Within r2SCAN on r2SCAN+rVV10 geometries, a Cl atom (in Cl3Si; bonded to Si; one of 3 alike) of the adsorbed product of the step O-SiMe3* + SiCl4 → O-SiCl3* + SiMe3Cl (earlier: SiMe3(NMe2) binds at O-H and loses NMe2 as HNMe2) on α-cristobalite SiO2(101) with 4.9 single silanols per nm² (coverage 0.61 per nm²) (remark: the product may have lower forms) is found to have a ground-state q_Bader(Cl) of -0.74 e, a Q_Bader of Cl (final state, incl. core-hole charge) of 0.04 e, a ΔN_Bader of the adsorbate (core-hole state minus ground state, overestimates charge transfer) of 0.09 and a difference between the highest and lowest initial-state Cl 2p3/2 shifts of like atoms of 0.16 eV.